First-principles data

compound & case & theory & remark & dopant or impurity segregation energy, bulk Al substitutional site as zero (negative if trapped) [eV] \\
\hline
Al (fcc) sigma-3 (112)[1$\bar{1}$0] symmetric tilt grain boundary containing Ti & substituting on the most open Al site, one solute atom per 0.78 nm² & r2SCAN & this method missed its lab check; may depend on the cell's size & 0.20 \\